ScGeBiTe4, sheet by WC (remark: doubtful) → valence band maximum below the vacuum level 5.8 eV